At the transition-state theory on RPBE with PBEsol's prefactor level, the Rh monomer at an A step (square microfacet) on Hf(0001) (remark: the same calculation in r2SCAN+rVV10 missed its lab check on barriers; the slab's magnetism may be an artefact) shows a rate per path of descending the step by a hop (25 °C) of 9.5e-06 s⁻¹, a rate per path of descending the step by a hop (100 °C) of 0.030 s⁻¹, a rate per path of descending the step by a hop (250 °C) of 300 s⁻¹ and a rate per path of descending the step by a hop (400 °C) of 49000 s⁻¹.

According to transition-state theory on RPBE with r²SCAN+rVV10's prefactor, isolated Mg(ads) at step B (triangular microfacet) of Cu(111) (remark: the same calculation in r2SCAN+rVV10 missed its lab check on barriers) has a rate per path of descending the step by a hop (25 °C) of 2.7e+06 s⁻¹, a rate per path of descending the step by a hop (100 °C) of 4.3e+07 s⁻¹, a rate per path of descending the step by a hop (250 °C) of 1e+09 s⁻¹ and a rate per path of descending the step by a hop (400 °C) of 5.7e+09 s⁻¹.

At the transition-state theory on r²SCAN+rVV10 level, a single In adatom at a B step (with a triangular microfacet) of Ir(111) (remark: this method missed its lab check on barriers; the program warned about an electronic state) shows a rate per path of descending the step by a hop (25 °C) of 1.9e+09 s⁻¹, a rate per path of descending the step by a hop (100 °C) of 6.9e+09 s⁻¹ and a rate per path of descending the step by a hop (250 °C) of 2.9e+10 s⁻¹.

At the transition-state theory on r²SCAN+rVV10 level, isolated In(ads) at step B (triangular microfacet) of Al(111) (remark: this method missed its lab check on barriers; only a scale, as the barrier is under 3 kT) shows a rate per path of descending the step by a hop (400 °C) of 4.6e+10 s⁻¹.

According to transition-state theory on RPBE with r²SCAN+rVV10's prefactor, isolated Ir(ads) at step B (triangular microfacet) of Os(0001) (remark: the same calculation in r2SCAN+rVV10 missed its lab check on barriers) has a rate per path of descending the step by a hop (25 °C) of 4.2e+07 s⁻¹, a rate per path of descending the step by a hop (100 °C) of 3.4e+08 s⁻¹, a rate per path of descending the step by a hop (250 °C) of 3.6e+09 s⁻¹ and a rate per path of descending the step by a hop (400 °C) of 1.3e+10 s⁻¹.

At the transition-state theory on RPBE with r²SCAN+rVV10's prefactor level, a Ni monomer at a close-packed step on Au(100) (remark: the same calculation in r2SCAN+rVV10 missed its lab check on barriers) shows a rate per path of descending the step by a hop (25 °C) of 2.4e-05 s⁻¹, a rate per path of descending the step by a hop (100 °C) of 0.072 s⁻¹, a rate per path of descending the step by a hop (250 °C) of 660 s⁻¹ and a rate per path of descending the step by a hop (400 °C) of 100000 s⁻¹.